First-principles data

| Compound | System | Theory | Remark | Result |
|---|---|---|---|---|
| fragmentation of gaseous GaHI⁺ to GaI⁺ and a neutral H atom | - | ωB97M-V//ωB97X-D3(BJ) | not checked against measurements | dissociation energy at 0 K 2.92 eV |
| wet-etch step in which HF and H3O⁺ in water jointly break the Si-O bond of the SiO2 cluster model SiF3-OSi(OH)F2 | extra explicit H2O: 3, etchant: 1 mol/L, preassociated, mechanism: associative | r2SCAN-D4/SMD//B3LYP-D4 | this method missed its lab check; in ωB97M-V/SMD it lies below a neighboring minimum, so is no barrier from that side | Gibbs energy of the third transition state relative to the separated reactants (H transfer, 25 °C) 20.1 kJ/mol; Gibbs energy of the fourth transition state relative to the separated reactants (Si-O breaks, 25 °C) 35.3 kJ/mol |
| hexagonal La2O3 | Mo-on-La substitution (Mo_La) | DFT (r2SCAN) | - | distance from the Mo atom to its nearest neighbour, O (charge -1) 2.09 Å; displacement of the Mo atom from the lattice site (charge -1) 0.86 Å; distance from the Mo atom to its nearest neighbour, O (charge -2) 2.09 Å; displacement of the Mo atom from the lattice site (charge -2) 1.02 Å; distance from the Mo atom to its nearest neighbour, O (charge -3) 2.09 Å; displacement of the Mo atom from the lattice site (charge -3) 1.10 Å |
| EtOH adsorbed on bare Ta(110) | coverage 0.81 per nm², intact | rev-vdW-DF2 | at best metastable, as a reacted form is lower in r2SCAN+rVV10 | shortest bond from adsorbate O to surface Ta 2.38 Å |
| gaseous C6F14⁺ | doublet, cation of: perfluorohexane | ωB97X-D3(BJ) | - | zero-point energy 2.098 eV |
| unsupported (001) nanosheet comprising 6 cationic layers of orthorhombic Pca21-HfO2 | 1 Ti_Hf per 1×2 surface cell (52 Å²) in cation layer 1 from the P+ surface, 2 × (OH⁻ on P+, H⁺ on P−) adsorbed per cell, polar axis ∥ [001] | one-shot HSE06 on r2SCAN+rVV10 orbitals and geometries | not checked against measurements | solution energy (taking up rutile TiO2 and giving off monoclinic HfO2) -0.698 eV per Ti |
| pair of neutral Cl and V atoms in vacuum | lowest-energy electronic solution found, head-on encounter, energy as E_CM | scalar-relativistic MP2 | not checked against measurements; less sure, as one determinant describes the pair poorly | distance of closest approach (at 1 eV) 1.620 Å; distance of closest approach (at 3 eV) 1.552 Å; distance of closest approach (at 1000 eV) 0.4683 Å |
| Ta in place of Hf paired with N in place of O at the 180° domain wall on (010) in polar orthorhombic (Pca21) Hf0.5Zr0.5O2 | tetragonal pattern preserved, polar layers aligned, layered cation ordering along c, charge state 0, defect at (0, 0, 0) and (0.25, -0.25, 0.25) in the nonpolar parent cell, 3-fold coordinated O site, one defect per 53 Å² of wall area | r2SCAN+rVV10 | - | shortest bond of Ta (at its best place at the wall) 1.94 Å; Bader charge of Ta (at its best place at the wall) 2.95 e; shortest bond of N (at its best place at the wall) 1.96 Å; Bader charge of N (at its best place at the wall) -1.66 e; shortest bond of Ta (in its preferred domain) 1.92 Å; Bader charge of Ta (in its preferred domain) 2.92 e |